DFT results

Within DFT-HSE06, V_O near the a-HfO2/a-Al2O3 interface (0.9 Å into the amorphous Al2O3 from interface 1, at a site bonded to 2 Al + 1 Hf) (remark: one site in one model; this method missed its lab check) is found to have a Fermi contact coupling of 27Al at the atom carrying the most spin, charge state +1 of 561.8 MHz.